formula, symmetry, system, method, result
Ti3GeO8, P2/m, -, HSEsol, theoretical bandgap energy 3.25 eV
(10-10)-oriented Al5Co2 surface, P63/mmc, no spin, r2SCAN meta-GGA, E_surf 1.76 J/m^2
SnGa4Sb2S, I-42m, -, r2SCAN+rVV10, E_f -0.23 eV atom⁻¹
KCrS2O8, C2/m, -, r2SCAN+U, B_0 42 GPa